{"compound": "Si0.5Ge0.5(100) 2×1 with a single H bonded to each dimer atom", "system": "etch step Cl2(g) → Cl (on a further Ge) + Cl (on a further Si), with the surface's Si-Ge parted (the first reaction of Cl2 near the Si-Ge dimer bond of (*Ge)2(*GeH)SiH), 1.22 nm² cell, Ge site starting with one 1.54 Å bond to H and 2.40, 2.41 and 2.44 Å bonds to Si", "method": "HSE06-D3(BJ)//r2SCAN+rVV10", "remark": "r2SCAN+rVV10 missed its lab check on barriers; another bond may react more easily; one random arrangement of the alloy", "Ea from the adsorbed state [eV]": 0.47, "energy of the TS referenced to the separated reactants [eV]": 0.23, "backward reaction barrier [eV]": 3.50, "effective activation energy Ea,eff (largest uphill climb from any state to a later one) [eV]": 0.47}
{"compound": "monoclinic HfO2", "space_group": "No. 14", "system": "P substituting for Hf (PHf), charge +1, C1 symmetry, local vibrational mode: the 2nd highest of 4", "method": "HSE06 at r2SCAN's lattice", "remark": "its lab check passed, but had no case like this", "harmonic wavenumber ν̃ [cm-1]": 1025}
{"compound": "single gas-phase pair of neutral Mg and Pt atoms", "system": "lowest-lying state found, rV(r)/(Z_1Z_2) in atomic units", "method": "scalar-relativistic r2SCAN", "remark": "not checked against measurements; lacks spin-orbit coupling, which matters here", "screening function χ at an internuclear separation of 1.5 Å": 0.00110, "screening function χ at an internuclear separation of 1.6 Å": 0.000631, "screening function χ at an internuclear separation of 1.8 Å": 4.66e-05, "screening function χ at an internuclear separation of 2 Å": -0.000244, "screening function χ at an internuclear separation of 2.2 Å": -0.000367}
{"compound": "amorphous In-Ga oxide (In:Ga = 1:5)", "system": "O atom (bonded to 3 Ga at 1.84 to 1.97 Å), defect-free, quenched sample 2", "method": "r2SCAN with semicore states", "remark": "such values missed their lab check; a learned potential made the glass", "¹⁷O C_Q [MHz]": 5.12}
{"compound": "AlH3(N(CH3)3) adsorbed on Al-terminated θ-CuAl2(001) precovered with 2.2 dmap per nm²", "system": "1.83 nm² cell, dmap: 1-dimethylamino-2-propoxide", "method": "rev-vdW-DF2", "remark": "the surface itself rearranges", "q_Bader(ads) [e]": -0.32, "work function shift upon adsorption [eV]": -0.45, "highest-frequency harmonic mode of the adsorbate [cm-1]": 3045}
{"compound": "the reaction Ta(NH3)Cl2* → Ta(NH3)Cl* + Cl* on ε-TaN(10-11)", "method": "non-spin-polarized r2SCAN+rVV10//rev-vdW-DF2", "remark": "the same calculation in rev-vdW-DF2 missed its lab check; these minima needn't be the lowest", "forward Eb with the local minimum just ahead of the TS on the path as initial state [eV]": 0.065, "reverse barrier from the local minimum just after the transition state [eV]": 0.582}
{"compound": "amorphous In-Ga-Zn-O (In:Ga:Zn = 4:1:1)", "system": "In atom (with a share of the trapped electrons; neighbours O at 2.12, 2.14, 2.20 and 2.63 Å; nearest metal In at 2.69 Å; 2.9 Å from the defect) at interstitial H (charge -1; as a hydroxyl; nearest metals In at 2.4 Å, In at 2.4 Å, In at 2.5 Å, In at 2.9 Å and Ga at 3.0 Å)", "method": "LAK ΔSCF on r2SCAN geometries", "remark": "not checked against measurements; a learned potential made the glass; metals trap two of the electrons, and in HSE06 such forms are almost never as stable as charge +1; includes a lasting rearrangement of the glass; without the cell's charged background, about 0.2 eV higher per unit of positive charge", "indium 3d core-level binding energy minus its mean value in the film without defects [eV]": 0.18}
{"compound": "wurtzite ZnO", "space_group": "No. 186", "system": "Se substituting for O (SeO), charge +1, spin 1/2, about C1 symmetry, nucleus: O with 4 Zn at 1.92 to 2.00 Å, 3.28 Å from the atom with the most spin", "method": "HSE06", "remark": "rough, as it's sensitive to the k-mesh", "¹⁷O isotropic hyperfine coupling constant [MHz]": -5.79, "electron–nuclear dipolar coupling constant T for ¹⁷O (A∥ = A_iso + 2T) [MHz]": -6.70}
{"compound": "the reaction CH3OH* → CH3O* + H* on Mo(110) precovered with 7.1 F per nm²", "system": "1.12 nm² cell", "method": "harmonic transition-state theory on RPBE//rev-vdW-DF2", "remark": "the barrier may be too high, as the path starts above the reactants' lowest state; the layer rearranges into a higher form than its reference, and a lower one may exist; any barrier to entering the layer is left out", "base-10 logarithm of the reaction probability per incident gas molecule at 300 °C, if not blocked by the layer": -7.5}
{"compound": "electron-impact cracking of SnHBr3 gas to SnBr3⁺ + H + 2e⁻", "method": "B2GP-PLYP-D3(BJ)//ωB97X-D3(BJ)", "remark": "not checked against measurements", "Eth (thermochemical, 0 K) [eV]": 10.93}
{"compound": "amorphous In-Ga-Zn-O (In:Ga:Zn = 3:1:2)", "system": "O atom (bonded to 1 In, 1 Ga and 1 Zn; 2.88 Å from the defect) at an O vacancy (charge +2; the missing O was bonded to 1 In, 1 Ga and 2 Zn; nearest metals Zn at 2.3 Å, In at 2.7 Å, Zn at 2.7 Å, Ga at 2.9 Å and Ga at 3.3 Å)", "method": "HSE06 on r2SCAN geometries", "remark": "such values missed their lab check; a learned potential made the glass", "¹⁷O C_Q [MHz]": 3.75}
{"compound": "low-density a-InGaZnO4 (ρ = 5.24 g/cm³)", "system": "Ga atom (neighbours O at 1.84, 1.84, 1.90 and 1.92 Å; nearest metal Zn at 3.02 Å; 4.48 Å from the defect) at an O vacancy (charge +1; the missing O was bonded to 1 In and 3 Zn; nearest metals In at 1.9 Å, Zn at 2.3 Å, Zn at 2.3 Å, Zn at 2.5 Å and Ga at 3.8 Å)", "method": "r2SCAN", "remark": "a learned potential made the glass; this form is never the stable one in HSE06", "site-projected s spin magnetisation (PAW sphere) [electrons]": 0.006, "p-projected spin density integrated over the atomic PAW sphere [electrons]": 0.005, "d contribution to the atomic spin moment inside the PAW sphere [electrons]": 0.000}
{"compound": "wurtzite AlN", "system": "Pt substituting for Al (PtAl), charge state -3, off-center Pt, phonon-carrier scattering neglected, directionally averaged", "method": "HSE06 (partly with r2SCAN force constants) + T-matrix and Boltzmann transport", "remark": "the same calculation in r2SCAN missed its lab check on dopants that give free carriers; the defect's scattering is probably a little low; rough, as it's largely extrapolated to long waves", "lattice thermal conductivity at room temperature for a defect concentration of 1 × 10²¹ cm⁻³ [W/(m·K)]": 18.1}
{"compound": "zinc-blende CdS", "space_group": "F-43m", "system": "Ta on Cd's site, in the growth that favours it most, with chemical potentials relative to the elements of -0.63 eV for Ta and 0 eV for Cd", "method": "r2SCAN with HSE06 band edges", "remark": "an unsure finite-size correction; not checked against measurements", "formation energy (charge +3, Fermi level at VBM) [eV]": -2.23, "defect formation enthalpy with the Fermi energy at midgap [eV]": 0.93}
{"compound": "rutile TiO2", "system": "(101) film at -2% biaxial strain, space group P21/c, the ideal rutile cell's axes, single domain at 0 K and fixed strain", "method": "r2SCAN+rVV10 with PBEsol's Born charges and ε∞", "remark": "this method missed its lab check; undoped rutile TiO2 comes out much too soft", "effective dielectric constant perpendicular to the film plane over a ±1 MV/cm field range": 240, "P(1 MV/cm) − P(0) along the film normal [μC/cm²]": 21.19, "capacitive energy density at 1 MV/cm (E ⊥ film plane) [J/cm³]": 9.60}
{"compound": "the gas-phase dissociation acac⁻ → CH3CCHC(O)CH3⁻ + O", "system": "parent molecule: the neutral radical of the acetylacetonato ligand", "method": "ωB97M-V//ωB97X-D3(BJ)", "remark": "not checked against measurements", "dissociation energy at 0 K [eV]": 6.73}
{"compound": "amorphous Ta2O5 with 4.7 OH per nm²", "system": "reaction O-H* + MoO2Cl2 → O-MoOCl2(OH)*, 1.27 nm² cell", "method": "optB88-vdW//r2SCAN+rVV10", "remark": "not checked against measurements; one patch of a glass that a learned potential made; other bonds change too; the slab has a lower form", "reaction energy to the adsorbed products relative to the separated reactants (annealed surface) [eV]": -1.76}
{"compound": "conversion of adsorbed CH2C(CH2)CHO and adsorbed oxygen into adsorbed CH2C(CH2)CO and adsorbed OH on Ru(10-11)", "method": "harmonic transition-state theory on r2SCAN+rVV10//rev-vdW-DF2", "remark": "the same calculation in rev-vdW-DF2 missed its lab check on barriers", "log10(kf/s⁻¹) at 200 °C, per site at unit coverages": -3.2, "log10(kf/s⁻¹) at 300 °C, per site at unit coverages": -0.3, "log10(kf/s⁻¹) at 400 °C, per site at unit coverages": 1.7, "log10 kb (s⁻¹ per site, unit coverages) at 300 °C": 2.8}
{"compound": "diamond cubic Si", "system": "substitutional C dopant complexed with a substitutional Pt dopant (CSi–PtSi), charge -1, spin 1/2, about Cs symmetry, nucleus: Si with 4 Si at 2.35 to 2.37 Å, 5.96 Å from the atom with the most spin, mean of 2 alike", "method": "DD-PBE0 on HSE06 geometries", "Voronoi spin population of the atom [electrons]": 0.019}
{"compound": "β-Si3N4(0001) with 6.0 NH2/nm² and 6.0 NH/nm²", "system": "band of the symmetric N-H stretch of weakly hydrogen-bonded NH2 bonded to Si (4 modes per cell) at the reacting site after the step N-H* + MoF6 → N-MoF5* + HF, cell area 1.5 nm²", "method": "rev-vdW-DF2", "remark": "such values missed their lab check in r2SCAN+rVV10; the product may have lower forms", "harmonic band position averaged over modes with intensities as weights [cm-1]": 3413}
{"compound": "gaseous FeBr2(CO)2⁻", "system": "quartet, anion of: dibromodicarbonyliron", "method": "ωB97X-D3(BJ)", "Fe Hirshfeld charge [e]": 0.03, "partial charge per Br atom (Hirshfeld) [e]": -0.44, "Hirshfeld fragment charge of each CO ligand [e]": -0.07, "Hirshfeld ρs(Fe)": 2.98, "Hirshfeld ρs per Br atom": 0.10, "net spin population on each carbon monoxide ligand by Hirshfeld partitioning": -0.09}
{"compound": "H2O on an a-SiO2 surface with an OH density of 4.1 nm⁻²", "system": "not dissociated, surface concentration 0.69E14 cm-2", "method": "r2SCAN+rVV10", "remark": "one small patch, and a learned potential made the glass; the surface is metastable, as it has a lower form", "shortest H-bond distance r(H···O), surface-donated [Å]": 1.63, "largest Δd(O-H) on adsorption [Å]": 0.012}
{"compound": "amorphous In-Ga-Zn-O (In:Ga:Zn = 1:1:4)", "system": "O atom (bonded to 4 Zn; 2.85 Å from the defect) at an O vacancy holding one H (charge +1; as H on metal; the missing O was bonded to 1 In, 1 Ga and 2 Zn; nearest metals Ga at 1.9 Å, Zn at 2.0 Å, In at 2.5 Å, Zn at 2.6 Å and Zn at 3.3 Å)", "method": "r2SCAN", "remark": "not checked against measurements; a learned potential made the glass; without the cell's charged background, about 0.2 eV higher per unit of positive charge; with the core hole its sign may differ", "initial-state oxygen 1s core-electron binding energy minus its mean value in the film without defects [eV]": -0.21, "initial-state ΔBE(O 1s) vs. the same atom without the defect [eV]": 0.26}
{"compound": "the reaction Ti(CH3CH(CH3)O)2(NH3)* → Ti(CH3CH(CH3)O)(NH3)* + CH3CH(CH3)O* on N/Ti-terminated TiN(100)", "method": "optB88-vdW//rev-vdW-DF2", "remark": "the same calculation in rev-vdW-DF2 missed its lab check; the top lies below the separated reactants or products", "transition-state energy relative to the adsorbed reactant [eV]": 1.46}